Task: estimate the r²SCAN result for the rhodium interstitial ($\mathrm{Rh_{i}}$) in beta-trisilicon tetranitride (in the q = -1 charge state) (remark: such values missed their lab check).
Answer: initial-state N 1s binding-energy shift from the perfect crystal (one atom 4.2 Å from the defect's centre) -0.58 eV